{"compound": "CoRuO4 (100) surface", "space_group": "#65", "method": "RPBE", "adsorption energy of OH by RPBE [eV]": 0.94, "adsorption energy of OOH by RPBE [eV]": 3.86, "adsorption energy of OH less that of OOH by RPBE [eV]": -2.914}
{"compound": "A15 Mo3Al (310) surface", "space_group": "#223", "method": "r2SCAN", "surface energy [J/m2]": 3.09}
{"compound": "HgCdO2 (100) surface", "space_group": "#12", "method": "r2SCAN", "surface energy [J/m2]": 0.47}
{"compound": "B11 TiAu", "space_group": "P4/nmm", "system": "(001) surface", "method": "r2SCAN", "adsorption energy of whole H2O in r2SCAN [eV]": -0.28}
{"compound": "CdBiSb", "space_group": "#1", "method": "r²SCAN+rVV10", "net moment [μB/atom]": 0.00}
{"compound": "BaAg6F12", "space_group": "#166", "method": "HSE06", "calculated band gap [eV]": 0.23}
{"compound": "CsI5 (100) surface", "space_group": "#63", "method": "the study of adsorption in HSE06+D4 (starting from r²SCAN+rVV10's structures)", "adsorption energy of CO by HSE06+D4 [eV]": -0.22}
{"compound": "ZrPt", "space_group": "#63", "method": "r²SCAN+rVV10", "bulk modulus [GPa]": 183}
{"compound": "Nb2Te2S", "space_group": "#11", "method": "r²SCAN+rVV10", "volume [Å³/atom]": 22.6}
{"compound": "GaSiO3", "space_group": "I41/a", "method": "r2SCAN", "volume [Å³/atom]": 15.7}
{"compound": "Zr3VFe8", "space_group": "#160", "method": "r2SCAN", "bulk modulus [GPa]": 140}
{"compound": "Ca7Zn24SnO32 (1-10) surface", "space_group": "#1", "method": "r2SCAN", "surface energy [J/m2]": 0.66}
{"compound": "KAgP2O6", "space_group": "#14", "method": "HSE06", "energy of formation [eV/atom]": -2.02}
{"compound": "La4Sb3Te (001) surface", "space_group": "#139", "method": "r2SCAN", "remark": "on the La2SbTe side of (001), next to La and Sb, at a higher saddle than the lowest, with the bond at 0.87 Å", "transition-state energy for splitting H2 in r2SCAN [eV]": 1.31}
{"compound": "HfZr3O8", "space_group": "#1", "method": "r2SCAN", "hole self-trapping energy [eV]": 0.404, "depth of the self-trapped hole's level [eV]": 1.25}
{"compound": "Nb5Mo4", "space_group": "I4/mmm", "method": "r2SCAN", "elongation of the equilibrium shape": 1.01, "flatness of the equilibrium shape": 1, "mean surface energy of the equilibrium shape [J/m²]": 2.74, "formation energy of a 5 nm particle [eV per atom]": 0.250, "sphericity of the equilibrium shape": 0.96}